crystal, space group, theory, remark, result
hexagonal lanthanum bromide, -, DD-r2SCANH with spin-orbit coupling, -, DD-r²SCANH Eg(min. direct) − Eg(fundamental) 0.00 eV
RhScP, "P-62m, #189", r²SCAN, -, net magnetic moment μ 0.0 μB/atom
TeSe5, C2, optB86b-vdW, -, volumetric mass density 5.47 g/cc; energy relative to the most stable decomposition products 4 meV/atom
MgBaPBr, "P3m1, #156", r2SCAN+rVV10, -, net magnetic moment μ 0.0 μB/atom
IrLi4H3, "P-6m2, #187", r²SCAN, -, average volume per atom 9 Å3/atom
HgCdAsBr, Pmma, r2SCAN+rVV10, -, calculated minimum direct band gap 1.55 eV
BiRbO2, "Ima2, #46", HSE06 with spin-orbit coupling, -, HSE06 valence-band-edge Rashba constant 0.90 eV Å; HSE06-calculated overall uniaxial share of spin polarisation at the conduction band edge 86 %; difference between the minimum direct gap and the fundamental gap (HSE06+SOC) 0.01 eV; overall uniaxial spin fraction at the valence band maximum in HSE06 72 %; valley splitting energy at the top of the valence band with the HSE06 hybrid functional 0.000 meV
NiCuSmCaO6, "R3, #146", r²SCAN, 4f moments left out, net magnetic moment μ 0.0 μB/atom
Ir2Lu5, "C2/c, #15", r²SCAN, -, "degree of current spin polarization (negative when minority-spin dominated) 0.0 %; minimum plasma frequency over all directions 1.45 eV; maximum directional plasma frequency ωp,max 1.99 eV; bulk resistivity times mean free path, ρ0λ 33.5 10⁻¹⁶ Ω m²; ρλ along the best axis 28.9 10⁻¹⁶ Ω m²; ρλ along the worst axis 46.8 10⁻¹⁶ Ω m²"
niobium(V) oxide (Nb2O5), "P2/m, #10", "r2SCAN with independent particles and HSE06's gap, where absorption reaches 1 per μm", "by direct transitions alone, 0.98 eV above the indirect gap", threshold energy hν for an absorption coefficient of 1 per micron 4.17 eV
La2NCl3, Ibam, r²SCAN, -, net magnetic moment μ 0.0 μB/atom
Bi(C2O4)F, C2/m, r²SCAN, -, net magnetic moment μ 0.0 μB/atom